We ran vdW-DF-C09 on Cu3As in P6322 and found that its calculated band gap E_g is 0.00 eV.
When ZrNi6Si4 in P-6m2, no. 187 is calculated with hybrid DFT (HSE06), the calculated band gap E_g is 0.00 eV.
When Hf2NbTiN4 in Pmm2, no. 25 is calculated with optB86b-vdW, the calculated band gap E_g is 0.00 eV.
When MgCdZn2S4 in Cm, no. 8 is calculated with HSEsol, the calculated band gap E_g is 3.01 eV.